First-principles data

| Compound | Space group | Theory | Remark | Result |
|---|---|---|---|---|
| 1L-indium oxychloride/1L-zirconium triselenide | - | r2SCAN+rVV10 with HSE06 band edges | this method failed a lab check: barrier for holes | hole barrier from the lower sheet into the upper 2.94 eV |
| film of niobium-germanium(100) [Pm-3n] on TmTl(100) [Pm-3m], fit 2 | - | r2SCAN+rVV10 | - | work of separation 3.56 J/m²; shortest distance across 2.86 Å; contact potential 0.195 eV |
| hexagonal Al6Ga2Co | P-62m | r2SCAN+rVV10 | - | work of adhesion to Zn(0001) by r2SCAN+rVV10 1.51 J/m²; energy of the interface with Zn(0001) by r2SCAN+rVV10 0.19 J/m²; wetting ratio with Zn(0001) by r2SCAN+rVV10 1.269 |
| film of tetraindium tritelluride (010) [Pnnm] on YNiBi(110) [F-43m] | - | r2SCAN+rVV10 | - | work of separation 1.20 J/m²; shortest distance across 2.47 Å; interface dipole 0.634 eV |
| film of PdCoO2(01-12) [R-3m] on bismuth(01-12) [R-3m] | - | r2SCAN+rVV10 | - | work of separation 0.953 J/m²; shortest distance across 2.32 Å; contact potential 0.946 eV |
| film of gallium phosphide (110) [F-43m] on CaPdF6(01-12) [R-3] | - | r2SCAN+rVV10 | - | work of separation 1.03 J/m²; shortest distance across 1.63 Å; interface dipole -0.730 eV |
| K2HgO2(001) [I4/mmm]/gallium arsenide (100) [F-43m] junction, fit 2 | - | r2SCAN+rVV10 with HSE06 band edges | - | valence offset (film less substrate) -2.93 eV; conduction offset (film less substrate) -0.946 eV |
| Pt2B(0001) [P63/mmc]/HZO(102) [P21] [ferroelectric hafnia (210)] | - | r2SCAN+rVV10 with HSE06 band edges | this method failed a lab check: a barrier's change between two metals on one substrate | electron barrier 2.61 eV; hole barrier 3.11 eV |
| rhodium(111) bonded to fluorite-structured calcium fluoride (111) | - | r2SCAN+rVV10 | - | spacing 2.51 Å |
| diiridium phosphide (111) [Fm-3m]/barium selenide (100) [Fm-3m] | - | r2SCAN+rVV10 with HSE06 band edges | this method failed a lab check: a barrier's change between two metals on one substrate | electron barrier 1.00 eV; hole barrier 1.66 eV |
| boron(01-12) [R-3m]/copper indium diselenide (101) [I-42d] junction | - | r2SCAN+rVV10 with HSE06 band edges | - | valence offset (film less substrate) 0.675 eV; conduction offset (film less substrate) 1.99 eV |
| tungsten diselenide (0001) [P63/mmc]/germanium(100) [Fd-3m] junction, fit 2 | - | r2SCAN+rVV10 with HSE06 band edges | - | valence offset (film less substrate) -0.645 eV; conduction offset (film less substrate) 0.0997 eV |
| film of iron(110) [Im-3m] on dicobalt boride (211) [I4/mcm] | - | r2SCAN+rVV10 | - | work of separation 5.31 J/m²; shortest distance across 1.97 Å; contact potential -0.0515 eV |
| I-4 Hg2GeSe4(001) on Fd-3m Si(100) | - | r2SCAN+rVV10 with HSE06 band edges | - | valence offset (film less substrate) -0.294 eV; conduction offset (film less substrate) -0.290 eV |
| film of silver copper sulfide (100) [Cmcm] on AgCd2GaS4(010) [Pmn21] | - | r2SCAN+rVV10 | - | work of separation 0.687 J/m²; shortest distance across 2.23 Å; interface dipole -0.306 eV |
| Bi2Te2Se(0001) [R-3m]/barium fluoride (111) [Fm-3m] junction | - | r2SCAN+rVV10 with HSE06 band edges | - | valence offset (film less substrate) 3.59 eV; conduction offset (film less substrate) -4.95 eV |